According to LDA, CuNb2Sb3 (space group P-4m2) has a density of electronic states g(E) within roughly 0.2 eV on either side of the Fermi level of 0.569 states/eV per atom, a modulus of rigidity (Hill average) of 85.80 GPa, a modulus of elasticity (Hill average) of 214.7 GPa, an elastic modulus C11 of 220.5 GPa, an elastic modulus C12 of 113.0 GPa and an elastic modulus C13 of 92.20 GPa.
According to HISS, rhombohedral NiRu (space group No. 166) has a density of electronic states g(E) within roughly 0.2 eV on either side of the Fermi level of 0.631 states/eV per atom and a mean magnitude of the group velocity on the Fermi surface of 7.101 10⁵ m/s.
According to r²SCAN, rhombohedral Bi2PS (space group No. 166) (on the lattice of Bi2AsS) has a density of electronic states g(E) within roughly 0.2 eV on either side of the Fermi level of 0.493 states/eV per atom and a mean magnitude of the group velocity on the Fermi surface of 8.274 10⁵ m/s.
According to rMGGAC, IrZn2 (space group Fm-3m) has a density of electronic states g(E) within roughly 0.2 eV on either side of the Fermi level of 0.307 states/eV per atom and a mean magnitude of the group velocity on the Fermi surface of 7.607 10⁵ m/s.
According to optPBE-vdW, rhombohedral GaCo3Sc2 (space group No. 166) (at 2.5 GPa) has a density of electronic states g(E) within roughly 0.2 eV on either side of the Fermi level of 1.179 states/eV per atom.
According to HSE06, MgFePt2 (space group P4/mmm) (-0.5% biaxial strain in the (001) plane) has a density of electronic states g(E) within roughly 0.2 eV on either side of the Fermi level of 0.232 states/eV per atom, a spin polarization near the Fermi level of -27.98 %, a largest single-site spin moment (m_max) of 3.693 μ_B, an elastic strain energy of 0.536 meV/atom and a direction-averaged in-plane stress σ_ip (positive for tension) of -1.306 GPa.
According to SG4, Ag5Sn (space group P-62m) has a density of electronic states g(E) within roughly 0.2 eV on either side of the Fermi level of 0.307 states/eV per atom.
At the r²SCAN level, trigonal MgBa2Sb2 (space group No. 164) shows a density of electronic states g(E) within roughly 0.2 eV on either side of the Fermi level of 0.052 states/eV per atom.